First-principles data

r2SCAN predicts that B on Si's site next to S on O's site in α-quartz SiO2 (P3221) (charge 0, C1 symmetry, local vibrational mode: the 4th highest of 4, in a phonon gap) (remark: may lie within the host's longitudinal optical band) has a modal KE fraction (nearby Si, maximum of 3 values) of 0.21, a proportion of the vibrational mode's kinetic energy localised on the boron of the defect of 0.21, a squared amplitude of the normalised mass-weighted eigenvector on a nearby Si atom (2nd largest value among 3 such atoms) of 0.15, a normalized kinetic energy distribution (KED) weight in the mode for a neighboring O atom 1.37 Å away from the defect's B of 0.15, a kinetic energy distribution (KED) fraction for the more strongly contributing of 2 O atoms located 1.38 Å from the defect B of 0.10 and a mode kinetic energy fraction on O at 1.38 Å from the defect B atom (lower value of 2 such neighbors) of 0.05.
HSE06 on r2SCAN geometries predicts that an O atom (bonded to 2 In and 1 Zn; 3.76 Å from the defect) at an O vacancy (charge +2; the missing O was bonded to 1 In, 1 Ga and 1 Zn; nearest metals Zn at 1.7 Å, In at 2.3 Å, Ga at 2.3 Å, Ga at 3.3 Å and Zn at 3.5 Å) in low-density a-InGaZnO4 (ρ = 4.75 g/cm³) (remark: such values missed their lab check; a learned potential made the glass) has a ¹⁷O QCC (C_Q) of 5.91 MHz.
r2SCAN+rVV10 predicts that a slab model of the monoclinic HfO2 (-101) surface (P21/c, free-standing, 8 cation layers) (with 3 H2O taken up on each face per 35 Å² cell) (remark: not checked against measurements; sensitive to the arrangement of H) has an out-of-plane distance between metal-ion layers 7 and 8, numbered from the termination with the higher vacuum level of 2.036 angstrom.
rev-vdW-DF2 gives the reaction Ru(cymene)(chd)* → Ru(cyclo[C(CH(CH3)2)CHCHC(CH2)CHCH])(chd)* + H* on Ru(0001) precovered with 0.6 cymene per nm² (1.59 nm² cell, chd: 1,3-cyclohexadiene, cymene: p-cymene) (remark: this method missed its lab check on clean surfaces' barriers) a forward activation barrier from the adsorbed reactant of 0.44 eV and a difference in gas-referenced transition-state energy between the covered and clean surfaces (covered − clean) of 0.43 eV.